Simulation summary

| Compound | Theory | Remark | Result |
|---|---|---|---|
| RuCl(CO)* fragmentation step giving RuCl* + CO* on an Ru(0001) slab | harmonic transition-state theory on rev-vdW-DF2 | this method missed its lab check on barriers | log10 k_fwd (s⁻¹) at 200 °C 7.9; log10 k_fwd (s⁻¹) at 300 °C 8.9; log10 k_fwd (s⁻¹) at 400 °C 9.5; log₁₀(k_−1/s⁻¹), reverse step, per site with θ = 1 for each reacting adsorbate, T = 300 °C 8.6 |
| CH₂NH* fragmentation step giving CH₂* + NH* on an Mo(111) slab | harmonic transition-state theory on RPBE//rev-vdW-DF2 | - | log10 k_fwd (s⁻¹) at 200 °C 3.0; log10 k_fwd (s⁻¹) at 300 °C 4.8; log10 k_fwd (s⁻¹) at 400 °C 6.1; log₁₀(k_−1/s⁻¹), reverse step, per site with θ = 1 for each reacting adsorbate, T = 300 °C 1.0; log10 of the reactive sticking coefficient at 300 °C 0.0 |